Computed values

ωB97M-V/SMD//B3LYP-D4 gives the third transition state in the aqueous cleavage of the Si-Si bond of Si(SiH3)(OH)2-SiH3 (a cluster model of silicon) by F⁻ (6 further explicit waters, etchant at 1 mol/L, associative path; at this point: H transfer) a charge of the central Si in Knizia's intrinsic atomic orbital scheme of 1.55 e and a leaving Si atom charge (IAO) of -0.08 e.